Calculated properties

ordered SbSe0.5S1.5 [Cm, #8]; rVV10; energy of mixing from SbSe2 and SbS2 in the C2/m structure: -0.474 meV/atom
RuFeIrSi [F-43m]; r²SCAN; density of states within about 0.4 eV of the Fermi level: 0.563 states/eV per atom; spin polarisation near the Fermi level: -54.99 %; largest spin moment on one atom: 3.240 μB
Bi4S3Se3 [Pmc21], (110) surface, 7.8 Å film; HSE; computed band gap: 1.8 eV
Al8CoHf2 [P4/mmm, #123]; r²SCAN; density of states within about 0.4 eV of the Fermi level: 0.342 states/eV per atom
Pd4PtRh, (001) slab, about 13 Å thick (on the ordered crystal's own axes), with Ni for the outermost Pd; GGA-PBEsol; work function: 4.9 eV
Ta2MoGa [P4/mmm]; BEEF-vdW; density of states within about 0.4 eV of the Fermi level: 0.598 states/eV per atom
nickel phosphorus triselenide (NiPSe3) [C2/m, #12], 2D sheet, 1 layer; r2SCAN+rVV10 (remark: not the ground state); formation energy: -0.2 eV/atom
AgBrCl, 2D sheet; r²SCAN; density of states within about 0.4 eV of the Fermi level: 0.772 states/eV per atom
CoTi3Zn2 [P4/mmm, #123]; OFR2 (remark: doubtful: it includes the strain energy of another functional's geometry); formation energy: -0.3 eV/atom
OsSSb [P21/c, #14]; MS-PBEl (remark: doubtful: it includes the strain energy of another functional's geometry); formation energy: -0.2 eV/atom
Ca2MgPt2, (100) slab, about 9 Å thick; HISS; work function: 3.2 eV
CuIrMg3 [Cmcm, #63], (1 0 0) face, 6.7 Å film; r²SCAN (remark: doubtful: the cell's symmetry or starting geometry may have kept it from a lower structure); surface energy: 1.2 J/m2